compound	space group	method	vibrational free energy F_vib at T = 50 K [meV per atom]	vibrational free energy F_vib at T = 100 K [meV per atom]	vibrational free energy F_vib at T = 200 K [meV per atom]	vibrational free energy F_vib at T = 298 K [meV per atom]	vibrational free energy F_vib at T = 600 K [meV per atom]	vibrational free energy F_vib at T = 1000 K [meV per atom]
Y2NiB4O10	P2_1/c	r2SCAN+U	104	103	99	90	33	-92
antiperovskite Nd3InN	Pm-3m	r²SCAN	27	21	-3	-38	-189	-449
Ba3Bi2(PO4)4	C2/c	r²SCAN	78	76	63	44	-49	-226
Hf2S (dihafnium sulfide)	P6_3/mmc	r²SCAN	33	29	11	-18	-149	-381